Simulation summary

DFT (r2SCAN) predicts that the (100) face of Ba3SiO5 (space group I4/mcm) has a surface energy per unit area of 0.78 J/m².